Simulation summary

W2Si2AsP5 (P3m1) / HSE06 / calculated band-gap energy 0.89 eV